Calculated properties

Task: estimate the ωB97M-V/SMD//B3LYP-D4 result for Si-C bond oxidation of SiF3-CH2SiH3 (cluster model for SiC or SiCO) by aqueous peroxyacetic acid (3 more waters included explicitly, 1 mol dm⁻³ etchant, oxidation proceeds stepwise) (remark: this method missed its lab check; probably too high, as this functional overestimates saddles with a long O-O bond).
Answer: ΔE(TS2) relative to separated reactants, C-O formation with Si-C and O-O cleavage 62.3 kJ mol⁻¹

Task: estimate the ωB97M-V/SMD//B3LYP-D4 result for the aqueous cleavage of the Si-C bond of Si(CH3)(OH)2-CH3 (a cluster model of a low-k organosilicate) by water (3 further explicit waters, in pure water, dissociative path) (remark: this method missed its lab check; no saddle was found, so a constrained structure stands in for it).
Answer: electronic energy of TS2 (Si–O bond formation) relative to separated reactants 86.4 kJ mol⁻¹

Q: What does ωB97M-V/SMD//B3LYP-D4 give for the aqueous Al–N oxidation reaction between H2O2 and the AlCl2(H2O)–NH2 molecular cluster model of AlN (3 more waters included explicitly, 1 mol dm⁻³ etchant, oxidation proceeds stepwise) (remark: this method missed its lab check; probably too high, as this functional overestimates saddles with a long O-O bond; includes the metal's uptake of water; the metal may hold too few waters)?
A: The electronic energy of the second transition state relative to the separated reactants (N-O forms, Al-N breaks, O-O breaks and 2 H transfers) is 103.9 kJ/mol.

Q: What does ωB97M-V/SMD//B3LYP-D4 give for the wet-etch step in which aqueous HF2⁻ cleaves SiH3-Cl at the Si-Cl bond (associative pathway, 3 additional explicit waters, etchant concentration 1 mol/L) (remark: this method missed its lab check; no saddle was found, so a constrained structure stands in for it)?
A: The Eel(TS2, Si–Cl cleavage) − Eel(separated reactants) is -74.0 kJ mol⁻¹.